Simulation summary

When a free-standing (-111) film of 6 cation layers cut from monoclinic (P21/c) HfO2 (bare, doped with 2 Dy for Hf and 1 O vacancy per 44 Å² cell, dopants in the second cation layer) is calculated with LDA on r²SCAN+rVV10 geometries (remark: the same calculation in r2SCAN+rVV10 missed its lab check), the segregation energy from the film's middle (negative if favorable) is -0.372 eV per Dy.